Computed values

Crystal  Space group  System  Theory  Remark  Result
gaseous TaCp(CO)4  -  -  PBE0-D3(BJ)  -  shortest Ta-C distance (centre to ligand) 2.062 Å; longest Ta-C distance (centre to ligand) 2.434 Å; intrinsic atomic orbital charge on the central Ta 0.46 e; Bader charge on the central Ta 1.80 e
gaseous TaEt5  -  -  PBE0-D3(BJ)  -  shortest Ta-C distance (centre to ligand) 2.169 Å; longest Ta-C distance (centre to ligand) 2.182 Å; intrinsic atomic orbital charge on the central Ta 1.39 e; Bader charge on the central Ta 2.26 e
TaC  Fm-3m  in tension along [100], other stresses relaxed  DFT-r2SCAN  past the first instability in r2SCAN  shortest Ta-C distance (among the unstrained crystal's neighbours, at the highest stress) 2.19 Å; longest Ta-C distance (among the unstrained crystal's neighbours, at the highest stress) 2.57 Å
gaseous TaCpCl4  -  name: tetrachloro(cyclopentadienyl)tantalum  ωB97X-D3(BJ)  -  shortest Ta-C distance (center to ligand) 2.395 Å; longest Ta-C distance (center to ligand) 2.419 Å; Ta-Cl distance (center to ligand) 2.349 Å; smallest Cl-Ta-Cl angle 84 degrees; largest Cl-Ta-Cl angle 142 degrees; smallest Cl-Ta-Cp angle 109 degrees
gaseous TaMe5  -  -  PBE0-D3(BJ)  -  shortest Ta-C distance (centre to ligand) 2.135 Å; longest Ta-C distance (centre to ligand) 2.163 Å; intrinsic atomic orbital charge on the central Ta 1.59 e; Bader charge on the central Ta 2.37 e
gaseous Ta(allyl)Cl4  -  name: (allyl)tetrachlorotantalum  ωB97X-D3(BJ)  -  shortest Ta-C distance (center to ligand) 2.193 Å; longest Ta-C distance (center to ligand) 2.772 Å; shortest Ta-Cl distance (center to ligand) 2.273 Å; longest Ta-Cl distance (center to ligand) 2.329 Å; smallest Cl-Ta-Cl angle 91 degrees; largest Cl-Ta-Cl angle 173 degrees